Within ωB97X-D3(BJ), gaseous TaCl2Br⁻ (quartet, anion of: bromodichlorotantalum) is found to have a center–ligand internuclear distance R(Ta–Cl) of 2.382 angstrom, a d(Ta–Br) of 2.531 angstrom, a bond angle ∠(Br–Ta–Cl) of 121 deg and an angle between two Ta–Cl bonds of 118 deg.

Within ωB97X-D3(BJ), gaseous TaCl2(OH)⁺ (doublet, cation of: dichloro(hydroxo)tantalum) is found to have a center–ligand internuclear distance R(Ta–Cl) of 2.215 angstrom, a d(Ta–O) of 1.807 angstrom, an angle between two Ta–Cl bonds of 121 deg and a bond angle ∠(Cl–Ta–O) of 120 deg.

Within ωB97X-D3(BJ), gaseous TaClBr4 (name: tetrabromochlorotantalum) is found to have a d(Ta–Cl) of 2.308 angstrom, a length of the shortest bond between central Ta and ligand Br of 2.414 angstrom, a maximum centre-to-ligand Ta–Br distance of 2.459 angstrom, a smallest ∠(Br–Ta–Br) of 90 deg, a largest ∠Br–Ta–Br of 120 deg and a smallest angle subtended at tantalum by its bromine and chlorine neighbours of 90 deg.

a ligand-exchange intermediate for Ta(CH3)3Cl2(g) + BH3(g) → TaH(CH3)3Cl(g) + BH2Cl(g) (singlet, with both the old and the new bonds) was studied in ωB97X-D3(BJ), where its interatomic distance R(Ta-Cl) for the bond cleaved during the reaction equals 2.69 angstrom, its Mayer bond order (MBO) of the Ta–Cl bond cleaved during the reaction equals 0.35, its interatomic distance R(B-H) for the bond cleaved during the reaction equals 1.26 angstrom, its Mayer bond order (MBO) of the B–H bond cleaved during the reaction equals 0.66, its tantalum–hydrogen distance for the bond that the reaction forms equals 2.03 angstrom and its Mayer bond order of the new Ta–H bond made by the reaction equals 0.28.

Within ωB97X-D3(BJ), gaseous TaClBr3⁻ (triplet, anion of: tribromochlorotantalum) is found to have a d(Ta–Cl) of 2.362 angstrom, a center–ligand internuclear distance R(Ta–Br) of 2.511 angstrom, an angle between two Ta–Br bonds of 109 deg and a bond angle ∠(Br–Ta–Cl) of 110 deg.

Within ωB97X-D3(BJ), the homogeneous gas reaction in which TaCl5 and AlI3 swap ligands to yield TaCl4I and AlClI2 is found to have a length of the reacting Ta–Cl bond in the first reactant of 2.27 angstrom, a Mayer bond order of the first reactant's reacting tantalum–chlorine bond of 1.22, a Hirshfeld stockholder charge of the first reactant's tantalum atom of 0.61 e, an Al–I interatomic distance for the bond undergoing reaction in the second reactant of 2.43 angstrom, an Al-I Mayer BO (reacting bond, reactant 2) of 1.29 and a Hirshfeld partial charge on the Al atom of the second reactant of 0.35 e.

Within ωB97X-D3(BJ), gaseous TaCl2(OEt)⁺ (doublet, cation of: dichloro(ethoxo)tantalum) is found to have a center–ligand internuclear distance R(Ta–Cl) of 2.228 angstrom, a d(Ta–O) of 1.785 angstrom, an angle between two Ta–Cl bonds of 124 deg and a bond angle ∠(Cl–Ta–O) of 118 deg.

Within ωB97X-D3(BJ), gaseous TaCl4(NHMe)⁺ (doublet, cation of: tetrachloro(methylamido)tantalum) is found to have a center–ligand internuclear distance R(Ta–Cl) of 2.241 angstrom, a d(Ta–N) of 2.272 angstrom, a smallest ∠(Cl–Ta–Cl) of 97 deg, a largest ∠Cl–Ta–Cl of 119 deg, a smallest angle subtended at tantalum by its chlorine and nitrogen neighbours of 82 deg and a largest chlorine–tantalum–nitrogen bond angle of 180 deg.

Within ωB97X-D3(BJ), the reaction of Ta(CH3)3Cl2 with Si2H6 to form Ta(SiH3)(CH3)3Cl and SiH3Cl in the gas phase is found to have a length of the reacting Ta–Cl bond in the first reactant of 2.33 angstrom, a Mayer bond order of the first reactant's reacting tantalum–chlorine bond of 1.11, a Hirshfeld stockholder charge of the first reactant's tantalum atom of 0.68 e, a second-reactant Si-Si bond length for the bond that reacts of 2.33 angstrom, a Mayer bond order of the reacting Si–Si bond in the second reactant of 0.95 and a second reactant's Hirshfeld charge on the reaction-site silicon atom of 0.2 e.

Within ωB97X-D3(BJ), the TaHCl4···AlH2Cl product complex formed by gas-phase ligand exchange between TaCl5 and AlH3 (singlet) is found to have an interatomic distance R(Ta-Cl) for the bond cleaved during the reaction of 4.45 angstrom, a Mayer bond order (MBO) of the Ta–Cl bond cleaved during the reaction of 0.00, an interatomic distance R(Al-H) for the bond cleaved during the reaction of 2.43 angstrom, a Mayer bond order (MBO) of the Al–H bond cleaved during the reaction of 0.04, a tantalum–hydrogen distance for the bond that the reaction forms of 1.75 angstrom and a Mayer bond order of the new Ta–H bond made by the reaction of 0.90.

Within ωB97X-D3(BJ), the protolysis reaction TaCl5(g) + CH3CH(CH3)OH(g) → Ta(CH3CH(CH3)O)Cl4(g) + HCl(g) is found to have a length of the reacting Ta–Cl bond in the first reactant of 2.27 angstrom, a Mayer bond order of the first reactant's reacting tantalum–chlorine bond of 1.22, a Hirshfeld stockholder charge of the first reactant's tantalum atom of 0.61 e, a H–O interatomic distance for the bond undergoing reaction in the second reactant of 0.96 angstrom and a H-O Mayer BO (reacting bond, reactant 2) of 0.98.